When a free-standing (011) film of 8 cation layers cut from polar orthorhombic (Pca21) Hf0.5Zr0.5O2 (polar axis c, Hf and Zr in alternate planes, with 1 × (O replaced by 2 F) on each face per 37 Å² cell, faces named by its polarization as cut) is calculated with one-shot HSE06 on r2SCAN+rVV10 orbitals and geometries (remark: not checked against measurements; the film left that phase as it relaxed, and what it became depends on the search; rough, as the bare film leaves this phase), the reaction energy relative to the bare film per O replaced by 2 F, consuming HF and releasing H<sub>2</sub>O (negative if favorable) is -2.080 eV.

We ran r2SCAN on r2SCAN+rVV10 geometries on a free-standing (011) film of 8 cation layers cut from polar orthorhombic (Pca21) HfO2 (polar axis c, with 1 × (O replaced by NH) on each face per 37 Å² cell) (remark: not checked against measurements; includes the effect of the field from its faces' net charge; it may have no barrier to the lower form; rough, as the bare film leaves this phase; only metastable) and found that its ΔE<sub>rxn</sub> of the bare slab with NH<sub>3</sub>, evolving H<sub>2</sub>O, per O exchanged for NH (negative if exothermic) is 1.986 eV.

We ran LDA on r2SCAN+rVV10 geometries on a free-standing (001) film of 6 cation layers cut from polar orthorhombic (Pca21) ZrO2 (polar axis c, in-plane lattice relaxed, with areas as cut, with 1 × (OH⁻ added on the positive face and H⁺ added on the negative face) per 27 Å² cell) (remark: not checked against measurements; rough, as the bare film leaves this phase) and found that its ΔE<sub>rxn</sub> per pair of charges added to the faces (clean-slab reference, H<sub>2</sub>O consumed, exothermic if negative) is 0.183 eV.

We ran r2SCAN+rVV10 on free-standing wz-ZnO(0001) (bulk space group P6_3mc, thickness of 2 cation layers) ((2×2) surface cell of 36 Å², F⁻ added to the positive face and H⁺ to the negative face, 2 of each) (remark: not checked against measurements; rough, as the bare film leaves this phase) and found that its ΔE<sub>rxn</sub> per pair of charges added to the faces (clean-slab reference, HF consumed, exothermic if negative) is -1.211 eV.